Crystal; Case; Method; Remark; Result
TaN(001)–amorphous HfO2–TaN(001) junction; "O atom (bonded to 4 Hf at 2.12 to 2.29 Å; 4.1 Å into the amorphous HfO2 from the electrode's outer plane) in a stack"; PBEsol ΔSCF on r2SCAN geometries; "atoms' shifts narrowly missed their lab check; one small model of the interface; the oxide's binding energies are probably too high"; BE(O 1s) from the Fermi level after calibration against a single measured line 531.76 eV
clean amorphous InGaZnO4 surface; "surface O atom (bonded to Ga and In, and to Zn of the adsorbate; 1.0 Å below the adsorbate-free surface's top heavy atom; one of 2 alike) beside reacted ZnEt2 (split into C2H5Zn (on O) and C2H5 (on In)), coverage 0.86 per nm²"; HSE06 ΔSCF on r2SCAN+rVV10 geometries; "its lab check passed, but had no case like this; one small patch, and a learned potential made the glass; other products may be lower"; "oxygen 1s ionisation energy referred to the adsorbate-free surface's vacuum level after calibration against a single measured line 535.81 eV; O 1s binding energy shift relative to the substrate peak -0.23 eV"
amorphous HfO2 with a surface OH density of 6.7 nm⁻²; "surface O atom (bonded to 2 H and Hf; donating an H bond to O; 1.2 Å below the adsorbate-free surface's top heavy atom) beside reacted Si(nPr)Cl3 (split into C3H7Cl2Si (on O) and Cl (on Hf)), coverage 0.84 per nm²"; PBEsol ΔSCF on r2SCAN+rVV10 geometries; "its lab check passed, but had no case like this; one small patch, and a learned potential made the glass; other products may be lower"; "oxygen 1s ionisation energy referred to the adsorbate-free surface's vacuum level after calibration against a single measured line 538.02 eV; O 1s binding energy shift relative to the substrate peak 3.51 eV"
clean Mo(110); "O atom (in CO; bonded to C, and to Mo of the surface) of reacted CO2 (split into O (on Mo) and CO (on Mo)), coverage 0.89 per nm²"; r2SCAN ΔSCF on r2SCAN+rVV10 geometries; other products may be lower; O 1s core-electron binding energy (CEBE) from EF on a scale anchored to one measured line 531.01 eV
clean (100) facet of the cubic polymorph of TaN (distorted structure); O atom (bonded to N, and to Ta of the surface) of intact adsorbed N2O, coverage 0.65 per nm²; PBEsol ΔSCF on r2SCAN+rVV10 geometries; "its lab check passed, but had no case like this; the thin slab distorts; the surface is metastable, as it has a lower form; the slab is probably too thin, so it may be 0.4 eV off; at best metastable, as a reacted form is lower"; O 1s core-electron binding energy (CEBE) from EF on a scale anchored to one measured line 530.98 eV
silicon (100) surface (2×1) whose dimers each carry one hydrogen atom and one OH group, with all the groups on the same side of the row; "O atom (in CO2; bonded to C) of reacted CO2 (inserted into a surface Si-Si bond), coverage 0.85 per nm²"; PBEsol ΔSCF on r2SCAN+rVV10 geometries; "other products may be lower; less sure, as electrons probably drifted into a level that the hole pulls down"; oxygen 1s ionisation energy referred to the adsorbate-free surface's vacuum level after calibration against a single measured line 535.99 eV
hydroxylated α-cristobalite SiO2(101) (single silanols, 4.9 OH/nm²); "O atom (in C4H10AlO4; bonded to 2 O) of the adsorbed product of the step O-AlMe(OiPr)* + O3 → O-AlMe(OCMe2-OOOH)* (earlier: AlMe2(OiPr) monomer binds at O-H and loses Me as CH4), coverage 0.61 per nm²"; HSE06 ΔSCF on r2SCAN+rVV10 geometries; "its lab check passed, but had no case like this; the product may have lower forms; less sure, as electrons probably drifted into a level that the hole pulls down"; "oxygen 1s ionisation energy referred to the adsorbate-free surface's vacuum level after calibration against a single measured line 540.42 eV; O 1s binding energy shift relative to the substrate peak 2.47 eV"
amorphous Ta2O5 with a surface OH density of 4.7 nm⁻²; "surface O atom (bonded to Ta, and to Al of the adsorbate; 1.2 Å below the adsorbate-free surface's top heavy atom) beside the adsorbed product of the step O-H* + AlMe3 → O-AlMe2* + CH4, coverage 0.79 per nm²"; HSE06 ΔSCF on r2SCAN+rVV10 geometries; "its lab check passed, but had no case like this; one small patch, and a learned potential made the glass; the surface is metastable, as it has a lower form; the product may have lower forms"; "oxygen 1s ionisation energy referred to the adsorbate-free surface's vacuum level after calibration against a single measured line 534.62 eV; O 1s binding energy shift relative to the substrate peak -0.69 eV"
hydroxylated monoclinic ZrO2(-111), with 4.5 bridging OH per nm²; "surface O atom (bonded to 3 Zr, and to Zr of the adsorbate; 0.9 Å below the adsorbate-free surface's top heavy atom) beside the adsorbed product of the step O-Zr(NMe2)3* + O3 → O-Zr(NMe2)2(NMeCH2-OOOH)* (earlier: Zr(NMe2)4 binds at O-H and loses NMe2 as HNMe2), coverage 0.75 per nm²"; r2SCAN ΔSCF on r2SCAN+rVV10 geometries; "its lab check passed, but had no case like this; the product may have lower forms"; "oxygen 1s ionisation energy referred to the adsorbate-free surface's vacuum level after calibration against a single measured line 534.56 eV; O 1s binding energy shift relative to the substrate peak -0.10 eV; O 1s initial-state shift vs. the substrate line -0.03 eV; O 1s XPS shift due to final-state effects, measured from the substrate's own peak -0.07 eV"
hydroxylated α-Al2O3(0001), with 15.3 bridging OH per nm²; "surface O atom (bonded to 2 Al, and to Hf of the adsorbate; accepting an H bond from O; 0.1 Å above the adsorbate-free surface's top heavy atom; one of 2 alike) beside the adsorbed product of the step O-H* + O-Hf(OH)3* → (O)2Hf(OH)2* + H2O (earlier: HfCl4 binds at O-H and loses Cl as HCl, then H2O replaces the grafted group's Cl with OH, releasing HCl (three times)), coverage 0.73 per nm²"; r2SCAN ΔSCF on r2SCAN+rVV10 geometries; "its lab check passed, but had no case like this; the product may have lower forms"; "oxygen 1s ionisation energy referred to the adsorbate-free surface's vacuum level after calibration against a single measured line 534.03 eV; O 1s binding energy shift relative to the substrate peak -0.21 eV; O 1s initial-state shift vs. the substrate line -0.12 eV; O 1s XPS shift due to final-state effects, measured from the substrate's own peak -0.09 eV"
Ir(111)-(2×2)-O (θ = 1/4, fcc sites); "surface O atom (bonded to Ir, and to C and Al of the adsorbate; 0.9 Å above the adsorbate-free surface's top heavy atom) beside reacted AlMeCl2 (split into AlCl2 (on Ir and O) and CH3 (on O)), coverage 0.98 per nm²"; PBEsol ΔSCF on r2SCAN+rVV10 geometries; "its lab check passed, but had no case like this; other products may be lower"; O 1s core-electron binding energy (CEBE) from EF on a scale anchored to one measured line 531.24 eV
Ru(0001), with a quarter layer of O in hcp hollows (2×2); "surface O atom (bonded to 3 Ru, and to Al of the adsorbate; 0.1 Å above the adsorbate-free surface's top heavy atom) beside intact adsorbed AlCl3, coverage 0.99 per nm²"; RPBE ΔSCF on r2SCAN+rVV10 geometries; its lab check passed, but had no case like this; O 1s core-electron binding energy (CEBE) from EF on a scale anchored to one measured line 530.81 eV